B2SbN (P-4m2) by DFT-PBEsol => formation energy per atom 0.54 eV atom⁻¹
CaHg2Sb2 (I4/mmm) by DFT-PBEsol (remark: doubtful) => cell volume per atom 27.9 Å^3/atom
Sc2O2Te (I4/mmm), under uniaxial strain of +1% in the [001] direction by DFT-PBE => cell volume per atom 16.6 Å^3/atom
PtWSi (P-62m), at 3 GPa by SevenNet-l3i5 (machine-learned potential) => cell volume per atom 15.2 Å^3/atom